DFT-LDA gives Pca2₁ HfO₂ with 6.25% Ca on cation sites, compensated by vacancies on 3.12% of O sites (stress-free, one quasi-random Hf30Ca2O62 cell) (remark: not checked against measurements) a lattice constant a of 5.190 Å, a lattice constant b of 4.981 Å and a lattice constant c of 5.038 Å.

r2SCAN meta-GGA gives NaMo6Se8 (R-3) a lattice constant a (hexagonal axes) of 9.710 Å and a lattice constant c (hexagonal axes) of 11.806 Å.

DFT-LDA gives perovskite SrTiO3 with 1 La for Sr and 1 Al for Ti in 4 formula units (lowest arrangement found, (001) film clamped to the lattice of SrMoO3, space group P1, pseudocubic axes a ≤ b) (remark: not checked against measurements; for one orientation of the dopants) a lattice constant a of 3.919 Å, a lattice constant b of 3.919 Å, a lattice constant c of 3.764 Å, a volume per formula unit of 57.82 Å³, a mean bond angle at the anions that join octahedra of 168.2 degrees and a largest deviation of a cell angle from 90° of 0.1 degrees.

r2SCAN+rVV10 predicts that AlN (wurtzite), Y content 25% of cation sites (stress-free, one quasi-random Al36Y12N48 cell) (remark: not checked against measurements) has a lattice constant a of 3.283 Å and a lattice constant c of 5.119 Å.

r2SCAN meta-GGA predicts that Ga-doped rocksalt Al₀.₇₅Sc₀.₂₅N with 16.7% of the cation sites substituted (stress-free, one quasi-random Al28Sc12Ga8N48 cell) has a lattice constant a of 4.203 Å.

GGA-PBEsol predicts that GaN in the flat-layer P6_3/mmc-type hexagonal structure (planarity imposed), 16.7% of cation sites occupied by B (clamped to the wurtzite phase's (0001) plane at -1% biaxial strain, one quasi-random Ga40B8N48 cell) (remark: not checked against measurements) has a lattice constant a of 3.043 Å and a lattice constant c of 5.517 Å.

r2SCAN+rVV10 predicts that Pca2₁ HfO₂ with 9.38% Co on cation sites, compensated by vacancies on 4.69% of O sites (stress-free, one quasi-random Hf29Co3O61 cell) (remark: not checked against measurements) has a lattice constant a of 5.189 Å, a lattice constant b of 5.018 Å and a lattice constant c of 5.046 Å.

DFT-LDA gives polar orthorhombic ZrO₂ (space group Pca2_1) with 3.12% of the cations replaced by La and 3.12% by Ta (stress-free, one quasi-random Zr30LaTaO64 cell) (remark: not checked against measurements) a lattice constant a of 5.223 Å, a lattice constant b of 5.033 Å and a lattice constant c of 5.047 Å.

r2SCAN+rVV10 predicts that gallium- and gadolinium-codoped wurtzite AlN, with 8.33% and 8.33% of cation sites occupied, respectively (stress-free, one quasi-random Al40Ga4Gd4N48 cell) (remark: not checked against measurements) has a lattice constant a of 3.170 Å and a lattice constant c of 5.066 Å.

r2SCAN+rVV10 gives GaN in the flat-layer P6_3/mmc-type hexagonal structure (planarity imposed), 8.33% of cation sites occupied by Lu (clamped to the wurtzite phase's (0001) plane at -3% biaxial strain, one quasi-random Ga44Lu4N48 cell) (remark: not checked against measurements) a lattice constant a of 3.125 Å and a lattice constant c of 5.880 Å.

r2SCAN meta-GGA predicts that CuS₂ (copper sulfide) (Pnnm) (axes c < a < b) has a lattice constant a of 4.705 Å, a lattice constant b of 5.812 Å and a lattice constant c of 3.590 Å.

r2SCAN meta-GGA gives ZnO (wurtzite), Sr content 16.7% of cation sites (stress-free, one quasi-random Zn40Sr8O48 cell) (remark: not checked against measurements) a lattice constant a of 3.355 Å and a lattice constant c of 5.313 Å.

GGA-PBEsol gives fluorite-type PtGa₂ a lattice constant a of 5.9211 Å. When it is measured, a = 5.91 Å (C1 (fluorite or antifluorite type)).

r2SCAN meta-GGA predicts that Al₀.₈₃Sc₀.₁₇N in the flat-layer P6_3/mmc-type hexagonal structure (planarity imposed), 16.7% of cation sites occupied by In (stress-free, one quasi-random Al32Sc8In8N48 cell) (remark: not checked against measurements) has a lattice constant a of 3.433 Å and a lattice constant c of 4.390 Å.

r2SCAN meta-GGA predicts that Ni2CuSb (Fm-3m) (remark: the lattice has imaginary phonons at 295 K in one or more functionals) has a lattice constant a of 5.924 Å.

r2SCAN meta-GGA predicts that Al₀.₆₇Sc₀.₃₃N in the flat-layer P6_3/mmc-type hexagonal structure (planarity imposed), 2.08% of cation sites occupied by In (stress-free, one quasi-random Al31Sc16InN48 cell) (remark: not checked against measurements) has a lattice constant a of 3.443 Å and a lattice constant c of 4.300 Å.